First-principles data

Formula & System & Method & Remark & log10[k(250 °C)/s⁻¹] for the adsorbed precursor state reacting \\
\hline
a-HfO$_{2}$ with an OH site density of 6.7 sites/nm² & reaction Hf(NMe2)4 → HfC8H24N4(H)* (in which the surface's O-H bond parts, with what it took from the surface in brackets; Hf(NMe2)4 = tetrakis(dimethylamido)hafnium) at a full inhibitor layer of (dimethylamino)dimethyl(3,3,3-trifluoropropyl)silane (bound by SiMe2(C2H4CF3)(NMe2) + H* → SiC5H10F3* + C2H7N; 1.7 per nm²), less one molecule per cell,, 1.19 nm² cell, gas at 10 Pa & transition-state theory on rev-vdW-DF2//r2SCAN+rVV10 & not checked against measurements; one patch of a glass that a learned potential made; with estimated vibrations & 9.1 \\